RbPbBi in No. 186 by DFT (LDA) => volume 39 Å³ per atom